formula	symmetry	case	method	calculated band gap [eV]
tetragonal FeNi<sub>9</sub>Cu<sub>2</sub>	P4/mmm, No. 123	-2.4% uniaxial strain along [001]	mTASK	0.0
tetragonal MgSc<sub>2</sub>GeN<sub>4</sub>	I-42m, No. 121	-1% uniaxial strain along [100]	r2SCAN	3.2